First-principles data

1. one Na atom on free-standing monolayer 1H-WS2 with two neighbouring empty S columns, where it lands: r²SCAN+rVV10 net atomic charge of Na from Bader analysis 0.89 e, Hirshfeld spin population of Na, N↑ − N↓ 0.00 μ_B, N↑ − N↓ 1 μ_B, shortest Na-W distance 3.25 angstrom